DFT results

Task: estimate the RPBE result for Te diffusion in the fcc Rh matrix, away from grain boundaries (remark: the same calculation in r2SCAN missed its lab check).
Answer: activation energy including any defect formation 2.91 eV

Q: What does r2SCAN meta-GGA give for interfacial diffusion of S at the Rh(111)/α-Al₂O₃(0001) coincidence interface with Al termination (3:1 surface unit cells, twist angle 30°, in-plane strain in Al₂O₃ of -2.2% and -2.2%) (remark: this method missed its lab check; an idealized interface; the cell's two interfaces act on each other across the thin layer)?
A: The activation energy including any defect formation (along [-101]) is 1.59 eV, the activation energy including any defect formation (along [1-21]) is 1.59 eV, the activation energy in the easiest direction minus the bulk's is -0.58 eV and the activation energy in the easiest direction minus the bulk's, plus the segregation energy is -1.73 eV.

Task: estimate the RPBE result for Cu diffusion along the Σ19 (331)[1-10] symmetric tilt grain boundary in fcc Al (remark: the same calculation in r2SCAN missed its lab check).
Answer: activation energy including any defect formation (along [1-10]) 0.18 eV, activation energy including any defect formation (along [11-6]) 1.05 eV, activation energy in the easiest direction minus the bulk's -0.96 eV and activation energy in the easiest direction minus the bulk's, plus the segregation energy -1.25 eV

Task: estimate the r2SCAN meta-GGA result for Sb diffusion along the symmetric tilt grain boundary of hcp Ru with boundary plane (10-12) and tilt axis [1-210] (remark: this method missed its lab check).
Answer: activation energy including any defect formation (along [1-210]) 3.44 eV, activation energy including any defect formation (along [10-1-1]) 3.91 eV, activation energy in the easiest direction minus the bulk's -1.30 eV and activation energy in the easiest direction minus the bulk's, plus the segregation energy -1.67 eV